First-principles data

| Formula | Space group | Functional | E_f [eV atom⁻¹] |
|---|---|---|---|
| LaYTi2O6 | P-3m1 | DFT (PBE) | -3.14 |